Within ωB97X-D3(BJ), the transition state of the gas-phase silylation Ni(CH2CHCH2)Cp + SiH2Cl2 → Ni(SiHCl2)Cp + CH3CHCH2 (S = 0 pathway) is found to have a magnitude of the imaginary frequency of 747 cm-1, a Ni-H distance (additional bond between the two reactants) of 1.42 Å, a Ni-H Mayer bond order (additional bond between the two reactants) of 0.60, a C-Si distance (additional bond between the two reactants) of 2.96 Å, a C-Si Mayer bond order (additional bond between the two reactants) of 0.14 and a total Hirshfeld charge on the first reactant's atoms of 0.09 e.

perovskite SrTiO3:Ba (4 Ba_Sr per 8 f.u.) (one quasi-random cell, (001) film at +3% biaxial strain, space group Ama2, pseudocubic axes a ≤ b, single domain at 0 K and fixed strain) was studied in PBEsol (remark: the same calculation in r2SCAN+rVV10 missed its lab check; for one orientation of the dopants; the cell is polar, so this may be a frozen ferroelectric's response; omits the quantum motion that keeps real SrTiO3 non-polar), where its lowest principal static permittivity equals 24.7, its middle principal static permittivity equals 49.9 and its highest principal static permittivity equals 69.5.

the reaction of [Zn(H2O)6]²⁺ with CN⁻ in water to give [Zn(CN)(H2O)5]⁺ and H2O (ligand, in any protonation state: cyanide) was studied in PBE0-D3(BJ)/SMD//B3LYP-D4 with 12 explicit outer waters (remark: the same calculation in ωB97M-V/SMD missed its lab check; the method's mean absolute error on like measurements is 2.2 log units), where its log10 of the binding constant at 25 °C equals 7.6.

Within r2SCAN, fcc Ir(100) after random deposition of 7.6 F atoms per nm² and a subsequent anneal (mean of 2 realizations, slab cross-section 118 Å²) is found to have a mean Ir-F bond length between added atoms and the substrate of 2.08 Å.

The reaction SiH2Cl2(g) → SiHCl2* + H* (dissociative adsorption) at the two atoms of one dimer (bare Si and bare Si) on clean Si(001)-2×1, calculated in a cell of four dimers (1.18 nm² cell) was studied in transition-state theory on HSE06-D3(BJ)//r2SCAN+rVV10 (remark: r2SCAN+rVV10 missed its lab check on barriers; a barrierless path may exist), where its log10 of the rate of crossing the barrier in s⁻¹ (from the gas at 1 Torr, per free site, 400 °C) equals 2.9, its log10 of the rate of crossing the barrier in s⁻¹ (from the gas at 1 Torr, per free site, 600 °C) equals 2.7, its log10 of the rate of crossing the barrier in s⁻¹ (from the gas at 1 Torr, per free site, 800 °C) equals 2.6, its log10 of the rate of crossing the barrier in s⁻¹ (from the gas at 1 Torr, per free site, 1000 °C) equals 2.5, its log10 of the rate constant of crossing the barrier in s⁻¹ (from the adsorbed state, 400 °C) equals 10.1 and its log10 of the rate constant of crossing the barrier in s⁻¹ (from the adsorbed state, 600 °C) equals 10.6.

Within r2SCAN+rVV10 + harmonic transition-state theory on rescaled rev-vdW-DF2 geometries and vibrations, oxygen in-diffusion at the Al-terminated (001) surface of θ-CuAl2 (1.4 O/nm², most stable site at depth ≤ 2.15 Å → most stable site at 2.15–5 Å depth) (remark: not checked against measurements) is found to have a log10 of the rate constant in s⁻¹ (200 °C) of -0.5, a log10 of the rate constant in s⁻¹ (300 °C) of 1.9 and a log10 of the rate constant in s⁻¹ (400 °C) of 3.6.

Within ωB97M-V//ωB97X-D3(BJ), the gas-phase dissociative electron attachment e⁻ + Ru(allyl)Br(CO)2 → Ru(allyl)(CO)2⁻ + Br (remark: not checked against measurements) is found to have a thermochemical threshold energy at 0 K of 0.98 eV.

An In atom (neighbours O at 2.13, 2.23, 2.24, 2.25, 2.26 and 2.29 Å; nearest metal Ga at 3.34 Å; 2.57 Å from the defect) at interstitial H (charge +1; as a hydroxyl; nearest metals In at 2.6 Å, Zn at 2.6 Å, In at 2.6 Å, In at 2.6 Å and In at 2.7 Å) in amorphous In-Ga-Zn oxide (In:Ga:Zn = 5:1:3) was studied in LAK on r2SCAN geometries (remark: such values missed their lab check, which had only other elements; a learned potential made the glass), where its quadrupole coupling C_Q of ¹¹⁵In equals 128 MHz and its field-gradient asymmetry η equals 0.19.